Crystal; Space group; System; measured; Method; Remark; Result
Cs2KScV2O8; No. 156; -; -; CHGNet 0.3.0 (machine-learned potential); -; volume 18.0 Å³ per atom
CrP; -; (100)-cut slab, about 8 Å thick; -; r2SCAN; -; work function 4.96 eV
HfSnS4; No. 156; point defect V_S^{0} (site 1 of 4), 24-atom cell; -; PBE0; -; "computed widest gap near the Fermi level 2.005 eV; computed gap between filled and empty levels 2.005 eV"
Al2AsSb; No. 115; -; -; PET-MAD-S 1.6 (machine-learned potential); -; volume 26.1 Å³ per atom
CuBiTeSe; No. 26; (010) facet, 8.7 Å film; -; PBE; -; computed band gap 0.21 eV
L12 MnPt3; -; point defect Au_Mn, 1 in 8; -; vdW-DF-cx; doubtful: it includes the strain energy of another functional's geometry; substitution energy 1.60 eV
ZrO2; P42/nmc; N substituting for O, 1 in 16; -; PBEsol; -; "net spin moment of the cell 1 μB; largest spin moment on one atom 0.426 μB"
Ag2VAlO4; No. 164; point defect O_i^{0}, 32-atom cell; -; PBE; -; "density of states within about 0.4 eV of the Fermi level 0.228 states/eV per atom; spin polarisation near the Fermi level 70.65 %; net spin moment of the cell 5.867 μB; largest spin moment on one atom 1.395 μB"
CdZn4Se3Te2; R3m; (11-20) surface, 6.2 Å film; -; optB88-vdW; -; ionization potential 5.54 eV
Al3Ni; No. 221; -; Al3Ni (Pnma): density = 3.957 g/cm³ (X-ray); PBE; -; "density 4.080 g/cm³; mean distance to the nearest neighbour 2.719 Å; lattice constant a 3.845 Å; mean distance from Ni to its 12 nearest neighbours 2.719 Å; mean distance from Al to its 12 nearest neighbours 2.719 Å"
In6Se3Te2S; -; free-standing 2D crystal; -; revPBE; doubtful; ionization potential 5.63 eV
In2AlSb3; No. 156; (11-20) facet, 6.8 Å film; -; LDA; -; ionization potential 4.80 eV